Simulation summary

a freestanding HfO2 membrane with (010) faces and 6 cation layers, derived from the antipolar orthorhombic Pbca polymorph (hkl for a 10.0 × 5.2 × 5.0 Å cell, ε_biax = -1.5%, bare) was studied in r2SCAN+rVV10 (remark: this method missed its lab check), where its expansion (+) or contraction (−) of the 1–2 cation layer spacing relative to bulk (numbering starts at the outermost layer, both faces averaged) equals -1.8 %, its expansion (+) or contraction (−) of the 2–3 cation layer spacing relative to bulk (numbering starts at the outermost layer, both faces averaged) equals 0.6 % and its expansion (+) or contraction (−) of the 3–4 cation layer spacing relative to bulk (numbering starts at the outermost layer, both faces averaged) equals -0.2 %.
Within r2SCAN+rVV10, a free-standing (011) film of 8 cation layers cut from polar orthorhombic (Pca21) Hf0.5Zr0.5O2 (polar axis c, Hf and Zr in alternate planes, with 1 H2O taken up on each face per 37 Å² cell) (remark: not checked against measurements; it may have no barrier to the lower form; only metastable) is found to have a deviation of the cation interplanar spacing d_1,2 from its bulk value (planes indexed from the surface with positive polarization charge) of -18.6 %, a deviation of the cation interplanar spacing d_2,3 from its bulk value (planes indexed from the surface with positive polarization charge) of 11.0 %, a deviation of the cation interplanar spacing d_3,4 from its bulk value (planes indexed from the surface with positive polarization charge) of -3.8 %, a deviation of the cation interplanar spacing d_4,5 from its bulk value (planes indexed from the surface with positive polarization charge) of 6.1 %, a deviation of the cation interplanar spacing d_5,6 from its bulk value (planes indexed from the surface with positive polarization charge) of -5.8 % and a deviation of the cation interplanar spacing d_6,7 from its bulk value (planes indexed from the surface with positive polarization charge) of 7.8 %.
Within r2SCAN+rVV10, a free-standing (111) film of 5 cation layers cut from polar orthorhombic (Pca21) ZrO2 (polar axis c, with 6 H2O taken up on each face per 46 Å² cell) (remark: not checked against measurements) is found to have a deviation of the cation interplanar spacing d_1,2 from its bulk value (planes indexed from the surface with positive polarization charge) of 0.9 %, a deviation of the cation interplanar spacing d_2,3 from its bulk value (planes indexed from the surface with positive polarization charge) of 0.7 %, a deviation of the cation interplanar spacing d_3,4 from its bulk value (planes indexed from the surface with positive polarization charge) of 0.6 % and a deviation of the cation interplanar spacing d_4,5 from its bulk value (planes indexed from the surface with positive polarization charge) of 0.3 %.